First-principles data

[r²SCAN+rVV10 on rescaled rev-vdW-DF2 geometries] (111) face of platinum with one oxygen atom incorporated substitutionally in its first atomic layer, O relaxes off the site (remark: the same calculation in rev-vdW-DF2 missed its lab check on pure metals; metastable, as the impurity lies lower away from the site): substitution energy ΔE_sub (O reservoir: H2O gas minus H2, Pt reservoir: solid Pt) = 2.15 eV, segregation energy E_seg with respect to the same type of site at a depth of 4.6 Å (negative if this site is favoured) = -1.20 eV
[rev-vdW-DF2] one Ta atom filling a single Nb vacancy 1.2 Å beneath the Si-terminated (10-12) facet of NbSi2 (remark: this method missed its lab check on pure metals): substitution energy of Ta for Nb relative to bulk Ta and bulk Nb = 0.25 eV, segregation energy E_seg with respect to the same type of site at a depth of 4.1 Å (negative if this site is favoured) = 0.03 eV
[RPBE on r²SCAN geometries] K_Ta substitutional defect in amorphous Ta36Si14N50, mean over sites (remark: not checked against measurements; a learned potential made the glass; only 1 site gave a value): ΔE_sub, reference: bulk K, bulk Ta = 3.14 eV
[BEEF-vdW on rescaled rev-vdW-DF2 geometries] one Ag atom filling a single Co vacancy 2.1 Å beneath the Al/Co-terminated (110) facet of CoAl (remark: the same calculation in rev-vdW-DF2 missed its lab check on pure metals; run without spin, though it may be magnetic): substitution energy ΔE_sub (Ag source: solid Ag, Co sink: bulk ferromagnetic Co) = 1.61 eV, segregation energy E_seg with respect to the same type of site at a depth of 4.1 Å (negative if this site is favoured) = -0.55 eV